Calculated properties

G0W0@ωB97X-D3(BJ)//ωB97X-D3(BJ) run on gaseous GeF2Cl, name: chlorodifluorogermyl radical (remark: not checked against measurements) finished: binding energy of occupied level 7, counted from the highest, with levels of like energy grouped = 15.6 eV, binding energy of occupied level 8, counted from the highest, with levels of like energy grouped = 15.9 eV, binding energy of occupied level 9, counted from the highest, with levels of like energy grouped = 16.2 eV, binding energy of occupied level 10, counted from the highest, with levels of like energy grouped = 16.3 eV, binding energy of occupied level 11, counted from the highest, with levels of like energy grouped = 16.6 eV, binding energy of occupied level 12, counted from the highest, with levels of like energy grouped = 17.1 eV